{"formula": "α-cristobalite SiO₂(101) surface with 4.9 single silanols/nm²", "case": "etch step (*O)TiF3 + H2O(g) → *OH + TiF3(OH)(g) (H2O breaking the last Ti-O back bond; once the site has reacted with 2 HF; Ti in place of the reacting Si atom; the site also has a dative bond to *OH), 1.63 nm² surface cell", "xc": "r2SCAN+rVV10", "length of the new O-H bond in the product [Å]": 0.98}